Calculated properties

Within r²SCAN+D3(BJ), Sb4TeSe5 (space group Cm, No. 8) is found to have an average distance from the Sb site to its 6 nearest neighbors of 2.914 Å. NaSbTi2O6 (space group C2/m, No. 12) was studied in HSE06, where its average distance from the Sb site to its 6 nearest neighbors equals 2.273 Å.